| Crystal | Space group | System | measured | Method | Remark | Result |
|---|---|---|---|---|---|---|
| W₃Mo₂ | #69 | (010) surface, 6.7 Å slab | - | PW91 | - | electronic DOS in a window of about ±0.2 eV centered on the Fermi energy 0.999 states/eV per atom |
| NbW | #65 | (010) surface, 11.4 Å slab | - | PBEsol+SOC | - | electronic DOS in a window of about ±0.2 eV centered on the Fermi energy 0.862 states/eV per atom |
| ScS | - | (110)-oriented film, approximately 9 Å thick, with Pb on the outermost Sc sites | - | DFT-LDA | - | electronic DOS in a window of about ±0.2 eV centered on the Fermi energy 0.386 states/eV per atom |
| CuAl₅ | - | (001)-oriented film, around 13 Å thick, {111} surface in the parent cubic setting, substitutional Mg on the outermost Al sites | - | DFT (PBEsol) | doubtful | electronic DOS in a window of about ±0.2 eV centered on the Fermi energy 0.360 states/eV per atom |
| HfPdBi | #107 | (110) surface, 7.2 Å slab | - | r2SCAN+SOC | - | electronic DOS in a window of about ±0.2 eV centered on the Fermi energy 0.755 states/eV per atom |
| CoPd | #166 | - | CoPd (phase not stated): ordered moment 2 μB (for Co, neutron diffraction) | DFT (PBE) | - | electronic DOS in a window of about ±0.2 eV centered on the Fermi energy 1.049 states/eV per atom; ⟨v_F⟩ 3.708 10⁵ m/s; spin polarization near E_F -73.33 %; largest atomic spin magnetic moment 1.897 μB |
| HfTaNbC₃ | #107 | - | - | r2SCAN+D3(BJ)-ATM | - | electronic DOS in a window of about ±0.2 eV centered on the Fermi energy 0.300 states/eV per atom |
| Janus PtSSe | #156 | two-dimensional (2D) nanosheet, 3L | - | DFT-LDA | doubtful | electronic DOS in a window of about ±0.2 eV centered on the Fermi energy 0.139 states/eV per atom |